Calculated properties

Compound  Symmetry  System  Theory  Remark  Principal ²⁹Si hyperfine value (smallest in size) [MHz]  Principal ²⁹Si hyperfine value (middle in size) [MHz]  Principal ²⁹Si hyperfine value (largest in size) [MHz]
4H-SiC  -  complex formed by an O-on-C substitution and a Ti-on-Si substitution (OC–TiSi), 4H polytype, charge -1, spin 1/2, on the hexagonal site of C and the quasi-cubic site of Si, about Cs symmetry, nucleus: Si with 4 C at 1.85 to 1.89 Å, 2.93 Å from the atom with the most spin, mean of 2 alike  HSE06  the isotropic part lacks core polarization  -21.3  -21.8  -24.0
Si  -  complex formed by Au at a substitutional site and Mn in an interstitial position (Au_Si–Mn_i), charge 0, spin 2, about Cs symmetry, nucleus: Si with 4 Si at 2.32 to 2.36 Å, 4.83 Å from the atom with the most spin  HSE06  sensitive to the k-mesh; the isotropic part lacks core polarization  -9.02  -9.13  -12.9
hafnon (HfSiO4)  -  complex formed by an Al-on-Si substitution and a Ti-on-Hf substitution (AlSi–TiHf), charge +1, spin 1, about C1 symmetry, nucleus: Si with 4 O at 1.60 to 1.65 Å, 3.47 Å from the atom with the most spin  HSE06  the isotropic part lacks core polarization  6.98  7.19  7.92
zinc-blende SiGe  F-43m  Hg on Si's site, an ordered alloy, charge 0, spin 1, about C3v symmetry, nucleus: Si with 4 Ge at 2.37 to 2.40 Å, 4.78 Å from the atom with the most spin, mean of 3 alike  HSE06  the ground state is unsure; the isotropic part lacks core polarization  -1.59  -1.73  -5.19
alpha-quartz SiO2  P3221  S on O's site next to a vacancy of O, charge +1, spin 1/2, about C1 symmetry, nucleus: Si with 2 O at 1.61 to 1.63 Å and 1 S at 2.10 Å, with the most spin  HSE06  this charge is never the stable one; the isotropic part lacks core polarization  -965  -967  -1143
beta-Si3N4  P63/m  vanadium-on-Si substitution, charge -2, spin 3/2, about Cs symmetry, nucleus: Si with 4 N at 1.66 to 1.75 Å, 3.18 Å from the atom with the most spin, mean of 2 alike  HSE06  the isotropic part lacks core polarization  -14.1  -14.2  -16.2
zircon-type ZrSiO4  -  Al-on-Si substitution (AlSi), charge 0, spin 1/2, about Cs symmetry, nucleus: Si with 4 O at 1.62 to 1.63 Å, 3.55 Å from the atom with the most spin, mean of 2 alike  HSE06  a lower, rearranged state exists; the isotropic part lacks core polarization  0.45  1.37  1.43
h-BN  P63/mmc  complex formed by a Si-on-B substitution and a B vacancy (SiB–VB), at the measured lattice, charge -3, spin 1/2, about C1 symmetry, nucleus: Si with 3 N at 1.69 to 1.80 Å, part of the defect and with the most spin  HSE06  the isotropic part lacks core polarization  -662  -665  -840